Ge6TeSe2S3 (P1, no. 1) by DFT (PBEsol) -> mean atomic volume 21.5 Å³ per atom
In3AlGaPAs4 (C2, no. 5) by r2SCAN meta-GGA -> mean atomic volume 25.5 Å³ per atom
WCo2 (Fd-3m, no. 227) by DFT (PBEsol) -> mean atomic volume 11.6 Å³ per atom
CuAgAl2STe3 (P1) by DFT-LDA -> mean atomic volume 25.2 Å³ per atom
SrAu2SnSe4 (I222, no. 23) by PET-OMat-S (machine-learned potential) -> mean atomic volume 29.6 Å³ per atom
TiTa2Mo5 (I4/mmm, no. 139) by r2SCAN meta-GGA -> mean atomic volume 16.2 Å³ per atom
AgCu2 (I4/mmm, no. 139) by EAM (force field) -> mean atomic volume 13.7 Å³ per atom
ordered Ga0.6Al0.4Sb (C2, no. 5) by r2SCAN meta-GGA -> mean atomic volume 29.1 Å³ per atom
V3Ru2Ga2 (R-3m) by PET-OMAD-S (machine-learned potential) -> mean atomic volume 13.3 Å³ per atom
NaHg2GaO4 (I-42m, no. 121) by r2SCAN0 -> mean atomic volume 15.1 Å³ per atom
Y3Sc2InN6 (Cmmm, no. 65) by HSE06 hybrid DFT -> mean atomic volume 13.2 Å³ per atom
Ga2TaNbO8 (P2) by MACE-MPA-0 (machine-learned potential) -> mean atomic volume 11.1 Å³ per atom